First-principles data

compound; system; theory; remark; energy relative to the separated atoms at R = 0.8 Å [eV]; energy relative to the separated atoms at R = 0.9 Å [eV]; energy relative to the separated atoms at R = 1 Å [eV]; energy relative to the separated atoms at R = 1.1 Å [eV]; energy relative to the separated atoms at R = 1.2 Å [eV]; energy relative to the separated atoms at R = 1.3 Å [eV]
an isolated pair of neutral N and Re atoms; lowest electronic state found, relative to the separate atoms; scalar-relativistic MP2; "not checked against measurements; lacks spin-orbit coupling, which matters here"; 133.1; 73.97; 39.89; 19.99; 7.987; 0.661